r²SCAN-L predicts that Ba₃SrS₂H₄ in Cm has an enthalpy of mixing ΔH_mix from the P-3m1 end members Ba₂SH₂ and Sr₂SH₂ of 9.456 meV atom⁻¹.